crystal & symmetry & system & functional & remark & result \\
\hline
Hf$_{3}$GeO$_{8}$ & I$\bar{4}$2m & vanadium-for-hafnium substitution, site 4d at 0 0.5 0.25 & r2SCAN with HSE06 band edges & - & 0–0 transition energy for electron capture starting from charge state 0 3.19 eV; reorganisation energy λ for electron capture by a centre of charge 0 1.18 eV; mean phonon energy ħω for electron capture at q = 0 75 meV; HR factor S, lower limit (e⁻ capture, charge state 0) 15.8; classical barrier for electron capture by multiphonon emission at a center of charge 0 0.86 eV; E$_{em}$ (radiative e⁻ capture, initial charge 0) 2.01 eV \\
Hf$_{3}$Y$_{4}$O$_{12}$ & P$\bar{1}$ & niobium-for-hafnium substitution (Nb$_{\mathrm{Hf}}$), site 2i at 0.49 0.99 0.75 & r2SCAN with HSE06 band edges & - & zero-phonon line (ZPL) for hole capture at q = 0 4.21 eV; reorganisation energy λ for hole capture by a centre of charge 0 1.08 eV; mean phonon energy of the q → q + 1 hole-capture transition with q = 0 71 meV; S (Huang–Rhys, lower bound) for h⁺ capture at q = 0 15.1; classical nonradiative hole-trapping barrier (defect charge 0 before capture) 2.27 eV; luminescence band maximum for radiative capture of a hole by the defect with charge 0 3.13 eV \\
double perovskite NbInBa$_{2}$O$_{6}$ & - & tungsten-for-niobium substitution (W$_{\mathrm{Nb}}$) & r2SCAN with HSE06 band edges & - & zero-phonon line (ZPL) for hole capture at q = 0 4.14 eV \\
chalcopyrite CuBSe$_{2}$ & - & boron self-interstitial (B$_{\mathrm{i}}$) & r2SCAN with HSE06 band edges & further charges may be stable & 0–0 transition energy for electron capture starting from charge state +1 1.30 eV; reorganisation energy λ for electron capture by a centre of charge +1 0.55 eV; E$_{em}$ (radiative e⁻ capture, initial charge +1) 0.75 eV \\
TaLaBa$_{2}$O$_{6}$ & P2$_{1}$/c & lanthanum-on-tantalum antisite defect (La$_{\mathrm{Ta}}$) & r2SCAN with HSE06 band edges & further charges may be stable & 0–0 transition energy for electron capture starting from charge state 0 3.68 eV \\
scheelite NbLuO$_{4}$ & - & niobium self-interstitial (Nb$_{\mathrm{i}}$) & r2SCAN with HSE06 band edges & further charges may be stable & zero-phonon line (ZPL) for hole capture at q = +4 3.14 eV; reorganisation energy λ for hole capture by a centre of charge +4 1.20 eV; mean phonon energy of the q → q + 1 hole-capture transition with q = +4 60 meV; luminescence band maximum for radiative capture of a hole by the defect with charge +4 1.94 eV; emission bandwidth at 300 K for hole capture by a center of charge +4 0.69 eV \\
cubic In$_{2}$O$_{3}$ & - & barium-for-indium substitution (Ba$_{\mathrm{In}}$), site 8a at 0 0 0 & r2SCAN with HSE06 band edges & - & 0–0 transition energy for electron capture starting from charge state 0 1.58 eV; reorganisation energy λ for electron capture by a centre of charge 0 0.87 eV; mean phonon energy ħω for electron capture at q = 0 50 meV; HR factor S, lower limit (e⁻ capture, charge state 0) 17.6; classical barrier for electron capture by multiphonon emission at a center of charge 0 0.14 eV; E$_{em}$ (radiative e⁻ capture, initial charge 0) 0.70 eV \\
Hg$_{2}$P$_{2}$O$_{7}$·2H$_{2}$O & P$\bar{1}$ & hydrogen vacancy (V$_{\mathrm{H}}$), site 2i at 0.42 0.96 0.25 & r2SCAN with HSE06 band edges & - & 0–0 transition energy for electron capture starting from charge state 0 2.02 eV; reorganisation energy λ for electron capture by a centre of charge 0 1.41 eV; mean phonon energy ħω for electron capture at q = 0 75 meV; classical barrier for electron capture by multiphonon emission at a center of charge 0 0.07 eV \\